rutile tin dioxide (space group P4₂/mnm, #136), Nb–vacancy complex (Nb_{Sn}–V_{Sn}), charge -2, spin 1/2, about C1 symmetry, nucleus: Sn with 6 O at 1.94 to 2.10 Å, 4.73 Å from the atom with the most spin by HSE06 (remark: the isotropic part lacks core polarization) => Fermi contact term of the ¹¹⁹Sn hyperfine interaction 13.2 MHz, anisotropic part (A∥ − a)/2 of the ¹¹⁹Sn hyperfine interaction -1.10 MHz
α-cristobalite SiO2(101) with 4.9 single silanols per nm², then modified (OH replaced by Cl: 1.2 per nm²), recoil ejection of Si from the surface, kick along the outward normal to the Si atom, which has 4 Si-O bonds to the surface and lies 2.77 Å below the highest atom, 1.63 nm² cell at 0 K by r2SCAN (remark: not checked against measurements) => vertical dissociation energy for removing a neutral silicon atom at fixed geometry 21.56 eV
beta-Si3N4 (space group P63/m), P on Si's site next to Ti on Si's site, charge -2, spin 1/2, about C1 symmetry, nucleus: Si with 4 N at 1.67 to 1.75 Å, 3.1 Å from the atom with the most spin by HSE06 (remark: the isotropic part lacks core polarization) => ²⁹Si isotropic hf coupling (A_xx + A_yy + A_zz)/3 -17.7 MHz, anisotropic HF interaction constant b for ²⁹Si (defined by A∥ = a + 2b) -1.17 MHz
adsorbate-free Co(0001), O atom (in Cl3OW; bonded to W, and to Co of the surface) of reacted WOCl4 (split into Cl3OW (on Co) and Cl (on Co)), at a coverage of 1.19/nm² by PBEsol ΔSCF on r2SCAN+rVV10 geometries (remark: its lab check passed, but had no case like this; other products may be lower) => O 1s binding energy (referenced to the Fermi level, calibrated to one measured line) 530.49 eV
amorphous phase of In-Ga-Zn-O with 1:4:1 cation stoichiometry, Zn atom (bonded to 5 O; 2.54 Å from the defect) at interstitial H (charge +1; as a hydroxyl; nearest metals Zn at 2.5 Å, Ga at 2.5 Å, Ga at 2.6 Å, Zn at 2.6 Å and Ga at 2.7 Å) by r2SCAN (remark: such values missed their lab check; a learned potential made the glass; the sign means little, as η is near 1) => ⁶⁷Zn NQCC (C_Q) -20.0 MHz, electric-field-gradient (EFG) asymmetry η 0.95
fluorinated monoclinic ZrO2(-111), with 18.0 F per nm², ligand transfer F* + SiBr4 → Br* + SiFBr3, which hands Br to a top Zr atom (originally bonded to 5 F and 3 O), 1.33 nm² cell by RPBE//r2SCAN+rVV10 (remark: r2SCAN+rVV10 missed its lab check on barriers; no saddle was found; the product has a lower form; the starting site has a lower form; the surface is metastable, as it has a lower form) => E_a from the adsorbed state 0.71 eV, overall activation barrier including product desorption (maximum energy increase from any state to a subsequent one) 1.44 eV
intergranular diffusion of Zr along the Σ9 (221)[11̄0] symmetric tilt boundary in fcc Cu by r2SCAN (remark: this method missed its lab check; may depend on the cell's width) => diffusion activation energy along [114̄], including any defect formation 1.89 eV, activation energy in the easiest direction minus the bulk value -0.64 eV, activation enthalpy of s·δ·D_gb relative to volume diffusion, lowest-energy direction -1.59 eV
4H-SiC (space group P63mc), As on Si's site next to Cl on C's site, 4H polytype, charge 0, on the Si site with 4 C at 1.89 to 1.90 Å and the C site with 4 Si at 1.88 to 1.90 Å, atom: Cl with 3 Si at 2.18 to 2.60 Å and 1 As at 2.76 Å, part of the defect by r2SCAN ΔSCF (remark: such values missed their lab check, which had only other elements) => Cl 2p core-level binding energy shift relative to substitutional Cl on the C site in charge state +3 -2.20 eV, initial-state component of the Cl 2p XPS chemical shift, referenced to chlorine substituting for carbon in the +3 charge state -2.33 eV, final-state component of the Cl 2p CLS (vs. Cl_C with q = +3) 0.13 eV
bare Rh(111), Ru atom (bonded to 6 C, and to 4 Rh of the surface) of intact adsorbed RuCp2, coverage 1.01 per nm² by r2SCAN ΔSCF on r2SCAN+rVV10 geometries (remark: its lab check passed, but had no case like this; partly dissociated, with a bond stretched by over 18%; its calibration, in a metal, may not carry over; at best metastable, as a reacted form is lower; less sure for a transition metal in a compound) => Ru 3d5/2 binding energy (referenced to the Fermi level, calibrated to one measured line) 279.76 eV
diffusion of the pair of substitutional Ru and a vacancy on Al sites along the Σ5 (310)[001] symmetric tilt grain boundary in CsCl-type RhAl by PBEsol (remark: not checked against measurements; a path might leave an antisite behind; not relaxed in its magnetic state) => migration barrier along [13̄0] 4.43 eV
gas-phase dissociative electron attachment e⁻ + Y(OMe)3 → Y(OMe)2 + OCH3⁻ by CCSD(T)//ωB97X-D3(BJ) (remark: not checked against measurements) => thermochemical onset at 0 K 3.26 eV
LiF(100) surface, ligand transfer F* + HfCl4 → Cl* + HfFCl3, which hands Cl to a top Li atom (originally bonded to 5 F), 1.18 nm² slab cell by ωB97M-V//r2SCAN+rVV10 (remark: not checked against measurements) => E_ads before reaction (negative = bound) -1.01 eV, reaction energy from the separated reactants to the separated products 0.06 eV